Calculated properties

r2SCAN gives an In atom (bonded to 5 O; 2.74 Å from the defect) at interstitial H (charge -1; as a hydroxyl; nearest metals In at 2.5 Å, Zn at 2.7 Å, In at 2.7 Å, In at 2.8 Å and Zn at 3.1 Å) in non-crystalline In–Ga–Zn oxide with [In]:[Ga]:[Zn] = 3:1:1 (remark: such values missed their lab check, which had only other elements; a learned potential made the glass; it may ionize in a larger cell; metals trap two of the electrons, and in HSE06 such forms are almost never as stable as charge +1) a ¹¹⁵In NMR quadrupolar coupling parameter C_Q of 186 MHz and an asymmetry parameter η of the electric field gradient tensor of 0.57.
HSE06 on r2SCAN geometries gives an In atom (neighbours O at 2.10, 2.11, 2.15, 2.17 and 2.29 Å; nearest metal Zn at 3.02 Å; 2.97 Å from the defect) at interstitial H (charge +1; as a hydroxyl; nearest metals Ga at 2.5 Å, In at 2.8 Å, In at 2.9 Å, In at 3.0 Å and In at 3.0 Å) in amorphous InGaZnO4 of low density (4.75 g/cm³) (remark: such values missed their lab check, which had only other elements; a learned potential made the glass; includes a lasting rearrangement of the glass) a ¹¹⁵In NMR quadrupolar coupling parameter C_Q of 303 MHz and an asymmetry parameter η of the electric field gradient tensor of 0.38.
r2SCAN gives an In atom (bonded to 6 O; 3.73 Å from the defect) at interstitial H (charge +1; as a hydroxyl; nearest metals In at 2.4 Å, Ga at 2.6 Å, In at 2.7 Å, In at 2.9 Å and Ga at 3.2 Å) in amorphous In-Ga oxide (In:Ga = 3:1) (remark: such values missed their lab check, which had only other elements; a learned potential made the glass) a ¹¹⁵In NMR quadrupolar coupling parameter C_Q of -239 MHz and an asymmetry parameter η of the electric field gradient tensor of 0.51.
LAK on r2SCAN geometries gives an In atom (bonded to 6 O; 3.67 Å from the defect) at an O vacancy holding one H (charge -1; as H on metal; the missing O was bonded to 2 In, 1 Ga and 1 Zn; nearest metals Ga at 1.9 Å, Zn at 1.9 Å, In at 2.1 Å, In at 2.3 Å and In at 3.7 Å) in non-crystalline In–Ga–Zn oxide with [In]:[Ga]:[Zn] = 3:1:2 (remark: such values missed their lab check, which had only other elements; a learned potential made the glass; metals trap two of the electrons, and in HSE06 such forms are almost never as stable as charge +1) a ¹¹⁵In NMR quadrupolar coupling parameter C_Q of 125 MHz.